First-principles data

N on O's site near the interface of amorphous Al2O3 on amorphous InGaZnO4 (2.7 Å into the amorphous InGaZnO4 from interface 2, at a site bonded to 1 Ga + 2 In + 1 Zn) was studied in HSE06 (remark: one site in one model; one charge is only metastable; the glass itself may hold the carrier; includes a wider rearrangement of the stack; this method missed its lab check; includes rebonding), where its mass-weighted displacement ΔQ between the charge states (+1/0) equals 21.7 amu^½ Å. Within r2SCAN, a rhenium-for-titanium substitution in tetragonal STO (No. 140) (M_tot = 1 μ_B at q = +2, M_tot = 2 μ_B at q = +1) (remark: depends on the cell's size; may include a distortion of the host itself) is found to have a mass-weighted displacement ΔQ between the charge states (+2/+1) of 1.36 amu^½ Å and a largest displacement of an atom between the charge states (+2/+1) of 0.07 Å. Within DD-r2SCAN, a copper-for-aluminum substitution in alpha-aluminum oxide (M_tot = 1 μ_B at q = +1, M_tot = 2 μ_B at q = 0) is found to have a mass-weighted displacement ΔQ between the charge states (+1/0) of 1.84 amu^½ Å and a largest displacement of an atom between the charge states (+1/0) of 0.16 Å. B on Si's site next to O on N's site in beta-Si3N4 (P63/m) (on the N site with 3 Si neighbours at a mean 1.74 Å, net spin 1 μB at charge -1 and 0 μB at charge -2, in a metastable form at charge -1) was studied in r2SCAN (remark: one charge is never the lowest (negative U); the pair isn't bound at some charges), where its mass-weighted displacement ΔQ between the charge states (-1/-2) equals 2.06 amu^½ Å and its largest displacement of an atom between the charge states (-1/-2) equals 0.21 Å. Within HISS, a copper-for-tin substitution in cassiterite (tin dioxide) (M_tot = 2 μ_B at q = -1, M_tot = 1 μ_B at q = -2) is found to have a mass-weighted displacement ΔQ between the charge states (-1/-2) of 1.44 amu^½ Å and a largest displacement of an atom between the charge states (-1/-2) of 0.14 Å. The tin-zinc pair (Sn_Si–Zn_Si) in silicon (M_tot = 0 μ_B at q = 0, M_tot = 1 μ_B at q = -1) was studied in DD-r2SCAN, where its mass-weighted displacement ΔQ between the charge states (0/-1) equals 1.17 amu^½ Å and its largest displacement of an atom between the charge states (0/-1) equals 0.06 Å. Within HSE06, a lanthanum monovacancy in rhombohedral perovskite LAO (M_tot = 2 μ_B at q = -1, M_tot = 1 μ_B at q = -2) is found to have a mass-weighted displacement ΔQ between the charge states (-1/-2) of 3.98 amu^½ Å and a largest displacement of an atom between the charge states (-1/-2) of 0.23 Å. Within r2SCAN, the magnesium-hydrogen pair (Mg_Hf–Hᵢ) in monoclinic hafnia (No. 14) (net magnetization 1 μB (q = -2), 0 μB (q = -3), metastable geometry for q = -2) (remark: one charge is never the lowest (negative U); the pair isn't bound at some charges) is found to have a mass-weighted displacement ΔQ between the charge states (-2/-3) of 4.88 amu^½ Å and a largest displacement of an atom between the charge states (-2/-3) of 0.92 Å. Within r2SCAN, an aluminum-vacancy complex (Al_C–V_C) in diamond (carbon) (M_tot = 1 μ_B at q = 0, M_tot = 2 μ_B at q = -1) is found to have a mass-weighted displacement ΔQ between the charge states (0/-1) of 0.16 amu^½ Å and a largest displacement of an atom between the charge states (0/-1) of 0.01 Å. A vanadium-for-gallium substitution in β-gallium(III) oxide (6-fold O-coordinated Ga site, mean distance 2.00 Å, total magnetic moment 0 μB for q = +2 and 1 μB for q = +1, metastable configuration for q = +2) was studied in HSE06, where its mass-weighted displacement ΔQ between the charge states (+2/+1) equals 2.83 amu^½ Å and its largest displacement of an atom between the charge states (+2/+1) equals 0.15 Å. A vacancy of B in BN (F-43m) (net spin 1 μB at charge -2 and 0 μB at charge -3) was studied in r2SCAN, where its mass-weighted displacement ΔQ between the charge states (-2/-3) equals 0.46 amu^½ Å and its largest displacement of an atom between the charge states (-2/-3) equals 0.06 Å. Within HSE06, oxygen vacancy near the interface of germanium (111) with GeO₂ (z = 3.0 Å into a-GeO₂ (z = 0 at interface 1), bonding neighbors: 2 Ge) (remark: one site in one model; one charge is only metastable; not converged with the cell's size; this method missed its lab check; includes rebonding) is found to have a mass-weighted displacement ΔQ between the charge states (+2/0) of 27.6 amu^½ Å. Bi on Si's site in Si2N2O (Cmc21) (net spin 0 μB at charge +1 and 1 μB at charge 0) was studied in HSE06, where its mass-weighted displacement ΔQ between the charge states (+1/0) equals 3.90 amu^½ Å and its largest displacement of an atom between the charge states (+1/0) equals 0.38 Å. Within HSE06, zinc on the hafnium site near the interface of a-HfO₂ on a-InGa₃Zn₂O₈ (z = 1.3 Å into a-HfO₂ (z = 0 at interface 2), bonding neighbors: 6 O) (remark: one site in one model; a metastable level; involves a charge at which the stack's own anions bond to each other; not converged with the cell's size; a broken-symmetry spin state; this method missed its lab check; includes rebonding) is found to have a mass-weighted displacement ΔQ between the charge states (+2/+1) of 11.2 amu^½ Å. Within HISS, an iron-for-hafnium substitution in HZO (No. 7) (M_tot = 5 μ_B at q = +1, M_tot = 6 μ_B at q = 0) (remark: the same atoms are lower as another defect; the spin is unsure) is found to have a mass-weighted displacement ΔQ between the charge states (+1/0) of 2.82 amu^½ Å and a largest displacement of an atom between the charge states (+1/0) of 0.24 Å. Within r2SCAN, the gallium-vacancy pair (Ga_Zn–V_O) in zinc oxide (net magnetization 0 μB (q = +3), 1 μB (q = +2), metastable geometry for q = +2) (remark: one charge is never the lowest (negative U); the pair isn't bound at some charges) is found to have a mass-weighted displacement ΔQ between the charge states (+3/+2) of 6.35 amu^½ Å and a largest displacement of an atom between the charge states (+3/+2) of 0.43 Å.